DFT results

| compound | space group | case | theory | result |
|---|---|---|---|---|
| monoclinic ordered Zr0.5Ti0.5O2 | C2/m | (100) surface plane, 15.2 Å film | rigid-ion Morse (force field) | surface energy 1.63 J/m² |
| tetragonal NbTaP2O10 | P4mm | - | B3LYP | calculated band gap 5.02 eV |